Calculated properties

rev-vdW-DF2//r2SCAN+rVV10 gives the reaction Sn* + 4 F* + 3 HNMe2(g) → Sn vacancy + SnF(NMe2)3(g) + 3 HF(g) at a top Sn atom (originally bonded to 6 F) on (001) SnF4 (lateral cell area of 1.65 nm²) (remark: r2SCAN+rVV10 missed its lab check on which materials etch) an overall reaction energy per atom removed of 4.65 eV. ωB97M-V//r2SCAN+rVV10 predicts that the reaction Hf* + 4 F* + 2 HCOOH(g) → HfF2(HCOO)2(g) + 2 HF(g) at the added Hf atom (originally bonded to 6 F) on HfF4(100) with one added HfF4 unit (lateral cell area of 1.52 nm²) (remark: r2SCAN+rVV10 missed its lab check on which materials etch) has an overall reaction energy per atom removed of 2.38 eV. rev-vdW-DF2//r2SCAN+rVV10 predicts that the reaction La* + 3 Cl* + 2 CH3SH(g) → La vacancy + LaCl(SCH3)2(g) + 2 HCl(g) at a top La atom (originally bonded to 8 Cl) on LaCl3(10-10) (1.96 nm² cell) (remark: r2SCAN+rVV10 missed its lab check on which materials etch) has an overall reaction energy per atom removed of 6.17 eV. rev-vdW-DF2//r2SCAN+rVV10 gives the reaction Y* + 3 F* + SiH4(g) → Y vacancy + YHF2(g) + SiH3F(g) at a top Y atom (originally bonded to 3 O and 3 F) on fluorinated (111) surface of cubic bixbyite Y2O3, 3.1 F atoms/nm² (lateral cell area of 1.94 nm²) (remark: r2SCAN+rVV10 missed its lab check on which materials etch) an overall reaction energy per atom removed of 9.12 eV. ωB97M-V//r2SCAN+rVV10 predicts that the reaction Al* + 3 F* + 3 Sn(acac)2(g) → Al vacancy + Al(acac)3(g) + 3 SnF(acac)(g) at a top Al atom (originally bonded to 6 F) on 6-coordinate surface site on α-AlF3(01-12) (lateral cell area of 1.92 nm²) (remark: r2SCAN+rVV10 missed its lab check on which materials etch) has an overall reaction energy per atom removed of 3.74 eV. ωB97M-V//r2SCAN+rVV10 predicts that the reaction Ni* + 2 Cl* + 2 H2(g) → NiH2(g) + 2 HCl(g) at the added Ni atom (originally bonded to 4 Cl) on NiCl2(10-14) with one added NiCl2 unit (lateral cell area of 1.44 nm²) (remark: r2SCAN+rVV10 missed its lab check on which materials etch; another spin state is close in energy) has an overall reaction energy per atom removed of 4.31 eV. r2SCAN+rVV10 gives the reaction Zr* + 4 F* + iPrOH(g) → Zr vacancy + ZrF3(OiPr)(g) + HF(g) at a top Zr atom (originally bonded to 6 F) on (100)-oriented β-ZrF4 surface (lateral cell area of 1.54 nm²) (remark: this method missed its lab check on which materials etch) an overall reaction energy per atom removed of 3.80 eV. ωB97M-V//r2SCAN+rVV10 gives the reaction Hf* + 4 F* + 2 CH3CN(g) → Hf vacancy + HfF4(CH3CN)2(g) at a top Hf atom (originally bonded to 6 F; already out on the surface, 6.3 Å from its lattice site) on fluorinated monoclinic HfO2(-111), with 18.3 F per nm² (in a rebuilt form of the surface, 1.31 nm² cell) (remark: not checked against measurements; the surface has many rebuilt forms, and lower ones may exist; the surface is metastable, as it has a lower form) an overall reaction energy per atom removed of 1.23 eV. r2SCAN+rVV10 predicts that the reaction Cd* + 2 F* + 2 H(Me2amd)(g) → Cd vacancy + Cd(Me2amd)2(g) + 2 HF(g) (Me2amd = N,N'-dimethylacetamidinate) at a top Cd atom (originally bonded to 7 F) on (111) CdF2 (lateral cell area of 1.50 nm²) (remark: this method missed its lab check on which materials etch) has an overall reaction energy per atom removed of 4.64 eV. HSE06-D3(BJ)//r2SCAN+rVV10 predicts that the reaction Sr* + 2 F* + CH3COOH(g) → Sr vacancy + SrF(CH3COO)(g) + HF(g) at a top Sr atom (originally bonded to 7 F) on (111) SrF2 (lateral cell area of 1.29 nm²) (remark: r2SCAN+rVV10 missed its lab check on which materials etch) has an overall reaction energy per atom removed of 6.25 eV.